[r²SCAN+U] LiLa2FeO6 in R-3: VB1–VB2 splitting in the spin channel of the VBM = 0.05 eV
[r²SCAN+U+rVV10] Br5K2V in C2: VB1–VB2 splitting in the spin channel of the VBM = 0.01 eV
[DFT-r2SCAN] Cu2GdO4Tb in P-3m1: VB1–VB2 splitting in the spin channel of the VBM = 0.00 eV
[DFT-r2SCAN] RbRuTeO6 in P312: VB1–VB2 splitting in the spin channel of the VBM = 0.12 eV